[r2SCAN+rVV10] Si2N2O with an amorphous structure, reaction Si-O + CH3OH → Si-OCH3 + H-O of one molecule with one Si-O bond, at one 1.64 Å bond picked as typical, with the attacked Si bonded to 1 O and 3 N, and the leaving O to 2 Si at an angle of 128° to the bond, in the product (remark: a learned potential made the glass; other bonds change too; the attacked bond doesn't fully break): r(Si_attacked–O_leaving) = 1.84 Å, distance between the attacked Si and the O of the molecule = 1.82 Å, O(molecule)–H(transferred) distance = 3.08 Å, d(O_leaving–H_transferred) = 0.97 Å
[hybrid DFT (HSE06)] zircon-type HfSiO4, vacancy–P defect pair (V(O)–P(Si)), charge 0, spin 1/2, about Cs symmetry, nucleus: O with 1 P at 1.61 Å and 2 Hf at 2.25 to 2.31 Å, 2.25 Å from the atom with the most spin (remark: this charge is never the stable one): p-projected spin magnetization within the atom's PAW sphere = -0.009 electrons
[ωB97M-V/SMD//B3LYP-D4] the aqueous oxidation of the Ge-H bond of GeH3-H by H2O2 with HF, 3 further explicit waters, etchant at 1 mol/L, its parts already together, one-step oxidation (remark: this method missed its lab check; the change with temperature is unreliable; B3LYP-D4 and ωB97M-V disagree, so the saddle may be misplaced; probably too high, as this functional overestimates saddles with a long O-O bond; ωB97M-V's barriers for Ge and SiGe are far above those from measured etch rates): largest free energy barrier at 80 °C measured from the reactants or any preceding minimum = 161.3 kJ mol⁻¹, decadic logarithm of the Eyring–Polanyi rate per bond in s⁻¹ at 80 °C with the pre-formed etchant complex at 1 mol dm⁻³ = -11.0
[DFT-PBEsol] polar orthorhombic (Pca21) Hf0.5Zr0.5O2 with La on 3.12% of the cation sites and P on 3.12% of the cation sites, stress-free, one quasi-random Hf15Zr15LaPO64 cell, uniform polarization reversal through the tetragonal structure (remark: not checked against measurements): total energy change on polarization reversal with the dopant configuration frozen = -6.4 meV per formula unit, switched charge density along c divided by two (P_s) = 42.1 μC cm⁻²
[HSE06+D3(BJ)] S on O's site near the interface of amorphous HfO2 on monolayer WS2, 6.0 Å into the amorphous HfO2 from interface 1, at a site bonded to 3 Hf (remark: one site in one model; this method missed its lab check): trap level E_t(+2/0) measured from E_V of the WS2 monolayer = 0.60 eV, E_C − ε(+2/0) for monolayer WS2 = 1.47 eV, +2/0 CTL referenced to the VBM of amorphous HfO2 = 1.90 eV, thermodynamic transition level (+2/0), energy below the conduction band minimum of amorphous HfO2 = 3.66 eV
[HSE06//r2SCAN+rVV10] initially bare rutile SnO2(110) surface at HF coverage of 3.1 nm⁻², 1.29 nm² cell (remark: sensitive to the slab's thickness): E_v of the slab's upper half relative to E_vac = -9.02 eV, E_CBM − E_vac for the slab's top half = -5.65 eV
[DFT (r2SCAN)] TiSi2 (#63), freestanding (001) thin film (t = 1.78 nm), 10 atomic layers, 300 K, current along [100], by projection on atomic spheres: G_layer/G_total (ballistic, layer 1 from the top, Ti/Si) = 10.5 %, G_layer/G_total (ballistic, layer 2 from the top, Ti/Si) = 10.3 %, G_layer/G_total (ballistic, layer 3 from the top, Ti/Si) = 9.6 %, G_layer/G_total (ballistic, layer 4 from the top, Ti/Si) = 10.3 %, G_layer/G_total (ballistic, layer 5 from the top, Ti/Si) = 9.3 %
[LDA on r2SCAN+rVV10 geometries] short-circuited TaN(111)/Hf0.5Zr0.5O2(001)/TaN(111) capacitor with a polar Pca2_1 film and Ta-terminated electrodes, 8 cation planes thick, ordered alloy, rock-salt TaN strained to fit the film, abrupt single-domain model, polarization counted from cubic fluorite, with 1/2 O added for each outermost cation at its top interface, at the bottom electrode (remark: the same calculation in r2SCAN+rVV10 missed its lab check; an electrode reconstructed; includes any change in the interface's bonding): change in the interfacial barrier E_C − E_F on ferroelectric switching (P away from minus toward the electrode) = -0.70 eV
[PBEsol on rescaled r2SCAN geometries] TiSi (#62), freestanding (100) thin film (t = 1.95 nm), 24 atomic layers, both faces Ti-terminated and cut 0.86 Å above the next Si layer, 300 K, current along [010] (remark: not checked against measurements; very sensitive to the Fermi level): ballistic conductance per unit width = 4.95 G₀/nm, G_ballistic/A = 0.197 ×10¹⁵ S/m², ballistic conductance per unit area relative to bulk = 0.751, σ/σ_bulk (same constant τ) = 0.410
[hybrid DFT (HSE06)] hydrogen interstitial (H_i) in the vicinity of the Al2O3–4H-SiC(0001) interface, 5.1 Å into the 4H-SiC from interface 2, the C face, (000-1), of 4H-SiC against Al2O3, bonded to 1 C + 1 Si at charge +1, bonded to 3 Si at charge -1 (remark: one site in one model; this method missed its lab check): isotropic Si-29 hyperfine coupling constant of the atom with the largest spin density, charge state 0 = -167.3 MHz
[r2SCAN+rVV10] ZrO2 in the polar orthorhombic Pca2_1 structure with La replacing 3.12% and Sc replacing 3.12% of the cations, charge-balanced by vacancies on 1.56% of the O sites, stress-free, one quasi-random Zr30LaScO63 cell: cell volume divided by the number of cation sites = 34.13 Å^3, mean displacement of the anions along the polar axis from the cubic fluorite positions = 0.280 Å
[DFT (r2SCAN)] AlN, vacancy–vacancy defect pair (V(N)–V(Al)), net spin 0 μB at charge 0 and 1 μB at charge -1 (remark: a lower electronic state was found; such values missed their lab check): ΔE_rel at q = 0, initial geometry q = -1 = 0.97 eV, Huang–Rhys factor S for relaxation in charge state 0 from the geometry of charge state -1 = 28, 1D effective phonon energy ħΩ, charge 0, 0/-1 CCD = 30 meV, ΔE_rel at q = -1, initial geometry q = 0 = 1.38 eV, Huang–Rhys factor S for relaxation in charge state -1 from the geometry of charge state 0 = 35, 1D effective phonon energy ħΩ, charge -1, 0/-1 CCD = 35 meV
[HSE06 on r2SCAN geometries] amorphous SiOₓ (x = 1.75) containing one interstitial Rh atom, mean over cells' lowest sites (remark: not checked against measurements; the glass is a bond-switching model): E(1+/0) - E_VBM = 2.75 eV, E(0/1-) - E_VBM = 3.27 eV
[DFT (r2SCAN)] Mo3Si (Pm-3n), Br trapped at a vacancy of Mo, Br next to 6 Mo and 3 Si, including the vacancy's formation, Br taken from Br2 gas, removed Mo referred to the pure element (remark: not checked against measurements): energy of solution ΔE_sol (ZPE not included) = 5.05 eV, dissolution energy including zero-point vibrational energy = 5.07 eV
[r2SCAN+rVV10] anatase TiO2 supercell of 12 formula units with 2 Zn and 4 Sb substituting for Ti, lowest arrangement found, stress-free, space group Cc, the ideal anatase cell's axes a ≤ b (remark: this method missed its lab check): soft phonon frequency for polarization along a = 264 cm^-1, soft-mode frequency (E ∥ b) = 100 cm^-1, soft TO mode frequency for E ∥ c = 380 cm^-1, a-axis soft-mode contribution normalized to the a-axis ionic dielectric constant = 0.31, soft-mode dielectric strength normalised to the sum over all polar phonons (E ∥ b) = 0.14, ratio of the soft-mode dielectric strength to the ionic permittivity along c = 0.20
[LAK on r2SCAN geometries] non-crystalline In-Ga oxide of metal composition In:Ga = 1:2, O atom (bonded to 1 In and 2 Ga; 2.90 Å from the defect) (the higher in coupling of 2 such) at an O vacancy holding two H (charge 0; as two H on metals; the missing O was bonded to 2 In and 1 Ga; nearest metals Ga at 1.9 Å, Ga at 2.7 Å, In at 2.9 Å, Ga at 3.2 Å and In at 3.3 Å) (remark: such values missed their lab check; a learned potential made the glass): C_Q (e²qQ/h) of ¹⁷O = 4.80 MHz
[transition-state theory on r2SCAN+rVV10] amorphous Zn2SiO4, reaction Si-O + H2 → Si-H + H-O of one molecule with one Si-O bond, at one 1.6 Å bond picked for a low transition state, with the attacked Si bonded to 4 O, and the leaving O to 1 Si and 1 Zn at an angle of 109° to the bond (remark: not checked against measurements; a learned potential made the glass; may be several orders of magnitude too high; the search is unsure in glasses with a metal; reducing the cations instead may be far more favourable; the highest of 2 saddles; includes the molecule's move from another atom, where it may react more easily; rough, as the saddle's unstable mode wasn't resolved; a higher saddle may lie on the way; no tunnelling or back reaction): log10 of the rate constant in s⁻¹ from the pre-reaction complex at 25 °C = -7.6
[r2SCAN on a learned potential's geometries] an extra N atom in amorphous Ta75Si25, mean over cells (remark: a learned potential made the glass): mean jump length along the easiest percolating path = 1.5 Å
[r2SCAN+rVV10 on rescaled r2SCAN geometries] W (#223), vacancy-trapped iodine, the lowest of the inequivalent W sites, I next to 14 W, including the vacancy's formation, I taken from I2 gas (remark: not checked against measurements): energy of solution ΔE_sol (ZPE not included) = 4.90 eV, energy of solution corrected for zero-point vibrations using r2SCAN frequencies = 4.92 eV
[r2SCAN+rVV10] RuCp2 on bare Pd(111), coverage 0.95 per nm², intact (remark: partly dissociated, with a bond stretched by over 18%): Q_Bader(adsorbate), net = 0.27 e, ΔΦ_ads = -1.50 eV
[transition-state theory on rev-vdW-DF2//r2SCAN+rVV10] (111) surface of silicon with every outermost atom terminated by a single bromine atom, etch step (*Si)3SiBr + MeOH(g) → (*Si)3Si(OCH3) + HBr(g) (MeOH replacing Br), 1.15 nm² cell (remark: r2SCAN+rVV10 missed its lab check on barriers): base-10 logarithm of the reaction rate in s⁻¹ per unoccupied site, starting from the gaseous reactant at 1 Torr and 25 °C = -38.1, base-10 logarithm of the reaction rate in s⁻¹ per unoccupied site, starting from the gaseous reactant at 1 Torr and 250 °C = -21.9, base-10 logarithm of the reaction rate in s⁻¹ per unoccupied site, starting from the gaseous reactant at 1 Torr and 600 °C = -13.1, decadic logarithm of the barrier-crossing rate constant in s⁻¹ from the adsorbed state at 25 °C = -31.6, decadic logarithm of the barrier-crossing rate constant in s⁻¹ from the adsorbed state at 250 °C = -14.2
[HISS] monoclinic Ga2O3, Na at the Ga position, on the Ga site with 6 O neighbours at a mean 2.00 Å, net spin 2 μB at charge +2 and 1 μB at charge +1: ΔQ (+2/+1) = 2.50 amu^½ Å, maximum displacement of any atom between the q = +2 and q = +1 geometries = 0.17 Å
[LAK on r2SCAN geometries] a-InGaZnO (In:Ga:Zn = 5:1:3), O atom (bonded to 2 In and 2 Zn at 2.02 to 2.27 Å), defect-free, quenched sample 6 (remark: such values missed their lab check; a learned potential made the glass): C_Q (e²qQ/h) of ¹⁷O = 3.04 MHz
[hybrid DFT (HSE06)] oxygen vacancy close to the Si(001)–SiO2 interface in structural model 3, 5.6 Å into the amorphous SiO2 from interface 1 (remark: one site in one model; one charge is only metastable; includes a wider rearrangement of the stack; this method missed its lab check): Fermi energy relative to the Si VBM at which charge states +2 and +1 are equally stable = 1.21 eV, Fermi energy relative to the Si VBM at which charge states +2 and 0 are equally stable = -0.24 eV, Fermi energy relative to the Si VBM at which charge states +1 and 0 are equally stable = -1.68 eV
[hybrid DFT (HSE06)] N on O's site near the interface of amorphous Al2O3 on amorphous InGaZnO4, 5.2 Å into the amorphous Al2O3 from interface 2, at a site bonded to 3 Al (remark: one site in one model; a metastable level; includes a wider rearrangement of the stack; not converged with the cell's size; this method missed its lab check): +2/+1 CTL referenced to the VBM of amorphous InGaZnO4 = 2.19 eV, thermodynamic transition level (+2/+1), energy below the conduction band minimum of amorphous InGaZnO4 = 0.44 eV, +2/+1 CTL referenced to the VBM of amorphous Al2O3 = 1.87 eV, thermodynamic transition level (+2/+1), energy below the conduction band minimum of amorphous Al2O3 = 3.57 eV, +1/0 CTL referenced to the VBM of amorphous InGaZnO4 = 2.22 eV, thermodynamic transition level (+1/0), energy below the conduction band minimum of amorphous InGaZnO4 = 0.40 eV
[r2SCAN-D4/SMD//B3LYP-D4 with 12 explicit outer waters] complexation of aqueous [MoO(OH)3(H2O)] by C3H4O4 to form [MoO(C3H2O4)(OH)(H2O)2] with loss of H2O, ligand, in any protonation state: malonate (remark: not checked against measurements, and ωB97M-V/SMD's mean absolute error on binding constants is 2.5 log units): log K_eq at 25 °C = 4.7
[r2SCAN molecular dynamics] (100) face of Si0.5Ge0.5 with a dimer reconstruction of 2×1 periodicity and one chemisorbed hydrogen per dimer atom, recoil ejection of GeH from the surface, kick 50° from the outward normal at a random open azimuth to the group GeH as a whole, which has 2 Ge-Ge and 1 Ge-Si bonds to the surface and whose Ge lies 1.45 Å below the highest atom, 1.22 nm² cell at 0 K, one trajectory after a recoil of 9.039 eV: change in potential energy ΔU at t = 205.89 fs = 6.06 eV, change in potential energy ΔU at t = 269.44 fs = 6.34 eV, change in potential energy ΔU at t = 344.25 fs = 6.50 eV
[DFT (r2SCAN)] a-InGaZnO4 at a low density of 5.24 g/cm³, O atom (bonded to 1 In and 2 Ga; 2.44 Å from the defect) at an O vacancy (charge +2; the missing O was bonded to 1 In, 1 Ga and 1 Zn; nearest metals Zn at 1.8 Å, In at 2.3 Å, Ga at 2.5 Å, Ga at 3.5 Å and In at 4.0 Å) (remark: such values missed their lab check; a learned potential made the glass; includes a lasting rearrangement of the glass): C_Q (e²qQ/h) of ¹⁷O = 6.38 MHz, quadrupole asymmetry parameter η = 0.34
[hybrid DFT (HSE06)] Ba/Nb co-substituted Pca2₁ Hf0.5Zr0.5O2 (Ba on 6.25% of cation sites, Nb on 12.5% of cation sites), stress-free, one quasi-random Hf13Zr13Nb4Ba2O64 cell (remark: not checked against measurements): computed E_gap (counting any defect levels) = 4.2 eV
[ωB97X-D3(BJ)] gas-phase protolysis NbCp(CO)4 + HCl → NbCl(CO)4 + CpH: Δ_rS(298 K, 1 bar) = 28.7 J/(mol K), ZPE correction to ΔH_rxn = 6.7 kJ mol⁻¹
[DFT (r2SCAN)] diffusion of the pair of substitutional Si and a vacancy on Al sites along the (101)[010] symmetric tilt grain boundary in θ-CuAl2 (remark: not checked against measurements; a lower structure of the clean boundary exists): ΔE_seg (reference: same defect in bulk CuAl2, negative = segregation favored) = -0.53 eV
[r2SCAN + transition-state theory with a kT/h prefactor] dangling bond on an In atom bonded to two P and one O, close to the interface of In-terminated InP(001) with Al2O3, 0.5 Å into the InP from interface 1, the upper cation-terminated (001) face of InP against Al2O3, total charge 0, reaction: In• + HCl → In-Cl + H (remark: one path at one site in one model; the released atom ends up bonded, not free; a higher saddle may be missing; not checked against measurements): base-10 logarithm of the zero-point-corrected forward rate in s⁻¹ at 125 °C = 5.6, base-10 logarithm of the zero-point-corrected forward rate in s⁻¹ at 400 °C = 8.8